{"formula": "gas-phase reaction MgCl(OiPr) → MgCl + OiPr", "xc": "r2SCAN-D4//PBE0-D3(BJ)", "remark": "not checked against measurements", "bond dissociation enthalpy at 298 K [kJ/mol]": 372.3}
{"formula": "gas-phase reaction Si(NMe2)3(OtBu) → Si(NMe2)3 + OtBu", "xc": "PBE0-D3(BJ)", "remark": "not checked against measurements", "bond dissociation enthalpy at 298 K [kJ/mol]": 480.3, "reaction entropy at 298 K and 1 bar [J/(mol K)]": 220}
{"formula": "gas-phase reaction Zr(NMe2)2 → Zr(NMe2) + NMe2", "xc": "CCSD(T)//PBE0-D3(BJ)", "remark": "not checked against measurements; a ground state's spin is unsure", "bond dissociation enthalpy at 298 K [kJ/mol]": 380.4}
{"formula": "gas-phase reaction Ta(nBu)Cl4 → TaCl4 + nBu", "xc": "ωB97M-V//PBE0-D3(BJ)", "bond dissociation enthalpy at 298 K [kJ/mol]": 210.1, "Gibbs energy of reaction at 298 K and 1 bar [kJ/mol]": 150, "Gibbs energy of reaction at 500 K and 1 bar [kJ/mol]": 108, "Gibbs energy of reaction at 700 K and 1 bar [kJ/mol]": 67}
{"formula": "gas-phase reaction Hf(NMe2)3(NSi2H6) → Hf(NMe2)3 + NSi2H6", "case": "NSi2H6: disilylamido", "xc": "r2SCAN-D4//PBE0-D3(BJ)", "remark": "not checked against measurements", "bond dissociation enthalpy at 298 K [kJ/mol]": 464.3}
{"formula": "the gas-phase reaction AlMe2(OSiMe3) → AlMe2 + OSiMe3", "xc": "CCSD(T)//PBE0-D3(BJ)", "remark": "not checked against measurements", "bond dissociation enthalpy at 298 K [kJ/mol]": 578.2}
{"formula": "gas-phase reaction MoO2Cl2 → MoOCl2 + O", "xc": "ωB97M-V//PBE0-D3(BJ)", "remark": "not checked against measurements; unsure, as CCSD(T) disagrees", "bond dissociation enthalpy at 298 K [kJ/mol]": 561.7, "Gibbs energy of reaction at 298 K and 1 bar [kJ/mol]": 514, "Gibbs energy of reaction at 500 K and 1 bar [kJ/mol]": 482, "Gibbs energy of reaction at 700 K and 1 bar [kJ/mol]": 450}
{"formula": "the gas-phase reaction InCl2(OSiMe3) → InCl2 + OSiMe3", "xc": "PBE0-D3(BJ)", "remark": "not checked against measurements", "bond dissociation enthalpy at 298 K [kJ/mol]": 340.4, "reaction entropy at 298 K and 1 bar [J/(mol K)]": 183}
{"formula": "the gas-phase reaction SiCl(OH)3 → Si(OH)3 + Cl", "xc": "CCSD(T)//PBE0-D3(BJ)", "bond dissociation enthalpy at 298 K [kJ/mol]": 491.7}
{"formula": "the gas-phase reaction In(NEtMe)3 → In(NEtMe)2 + NEtMe", "xc": "r2SCAN-D4//PBE0-D3(BJ)", "remark": "not checked against measurements", "bond dissociation enthalpy at 298 K [kJ/mol]": 184.5}
{"formula": "gas-phase reaction BH2(NCO) → BH2 + NCO", "xc": "ωB97M-V//PBE0-D3(BJ)", "remark": "not checked against measurements", "bond dissociation enthalpy at 298 K [kJ/mol]": 579.5, "Gibbs energy of reaction at 298 K and 1 bar [kJ/mol]": 536, "Gibbs energy of reaction at 500 K and 1 bar [kJ/mol]": 506, "Gibbs energy of reaction at 700 K and 1 bar [kJ/mol]": 475}
{"formula": "gas-phase reaction Ge(tfac)2 → Ge(tfac) + tfac", "case": "tfac: trifluoroacetylacetonato", "xc": "ωB97M-V//PBE0-D3(BJ)", "remark": "not checked against measurements", "bond dissociation enthalpy at 298 K [kJ/mol]": 337.5, "Gibbs energy of reaction at 298 K and 1 bar [kJ/mol]": 275, "Gibbs energy of reaction at 500 K and 1 bar [kJ/mol]": 229, "Gibbs energy of reaction at 700 K and 1 bar [kJ/mol]": 183}